Calculated properties

| Formula | Method | Remark | Result |
|---|---|---|---|
| NiCp(NO) adsorbed on Al-terminated NiAl(100) | rev-vdW-DF2 | an adsorbate's ring lies on the surface, and has nearly left its metal | ΔZPVE on adsorption -0.12 eV; net charge of the adsorbed species by Bader analysis -3.91 e; adsorption-induced work function change at a coverage of one adsorbate per 1.0 nm² 0.07 eV; harmonic ν_max of the adsorbate 3081 cm-1 |
| CH4 adsorbed on Al-terminated D023-ZrAl3(110) | rev-vdW-DF2 | - | ΔZPVE on adsorption 0.02 eV; net charge of the adsorbed species by Bader analysis -0.03 e; adsorption-induced work function change at a coverage of one adsorbate per 1.47 nm² -0.02 eV; harmonic ν_max of the adsorbate 3053 cm-1 |